{"compound": "P42/nmc-phase HfO2 whose cation sites are 3.12% Sr and whose O sites are 1.56% vacant, the vacancies compensating the dopant", "system": "polar-phase (111) in-plane lattice, ε_∥ = -3%, this phase in its lowest-energy epitaxial orientation, single quasirandom Hf31SrO63 supercell", "method": "r²SCAN+rVV10", "remark": "the tetragonal cell is distorted, and is tetragonal only on average", "theoretical density [g cm⁻³]": 10.254, "effective polar phonon frequency [1/cm]": 283}
{"compound": "Mo3Al", "space_group": "Pm-3n, No. 223", "system": "Al randomly substituted for Mo, c = 3.1/100 per lattice site, or 4% relative to Mo sites only", "method": "DFT (PBEsol)", "calculated density [g cm⁻³]": 8.58, "volume change relative to the perfect crystal with the same number of lattice sites (uncertainty at least 0.5 percentage points) [%]": 0.2}
{"compound": "non-crystalline Ru50Ta50", "system": "spin-degenerate calculation", "method": "PBEsol on rescaled r²SCAN cells", "remark": "not checked against measurements; a learned potential made the glass", "mass density, ρ [g cm⁻³]": 14.72}
{"compound": "t-HfO2 (space group P42/nmc) with 12.5% Ce placed in adjacent cation planes in turn, the planes perpendicular to b of the polar phase", "system": "Hf28Ce4O64 cell at its equilibrium lattice parameters", "method": "r²SCAN+rVV10", "theoretical density [g cm⁻³]": 10.085, "effective polar phonon frequency [1/cm]": 148}
{"compound": "P42/nmc-phase ZrO2 whose cation sites are 18.8% Bi and whose O sites are 4.69% vacant, the vacancies compensating the dopant", "system": "unstressed, disorder represented by a single Zr26Bi6O61 quasirandom cell", "method": "r²SCAN+rVV10", "theoretical density [g cm⁻³]": 6.856}
{"compound": "Al3Lu", "space_group": "Pm-3m, No. 221", "system": "chemical (antisite) disorder, degree of long-range order η = 0.74, 1 for perfect order, 0 for a random alloy", "method": "DFT (PBEsol)", "calculated density [g cm⁻³]": 5.72, "volume change relative to the perfect crystal with the same number of lattice sites (uncertainty at least 0.5 percentage points) [%]": 2.8}
{"compound": "CaSi", "space_group": "Cmcm, No. 63", "system": "randomly distributed Ca vacancies, c = 6.2/100 per lattice site, or 12% relative to Ca sites only", "method": "DFT (PBEsol)", "calculated density [g cm⁻³]": 2.29, "volume change relative to the perfect crystal with the same number of lattice sites (uncertainty at least 0.5 percentage points) [%]": -0.5}
{"compound": "NiSi2", "space_group": "Fm-3m, No. 225", "system": "Ni randomly substituted for Si, c = 2.9/100 per lattice site, or 4% relative to Si sites only", "method": "DFT (PBEsol)", "calculated density [g cm⁻³]": 5.05, "volume change relative to the perfect crystal with the same number of lattice sites (uncertainty at least 0.5 percentage points) [%]": -1.4}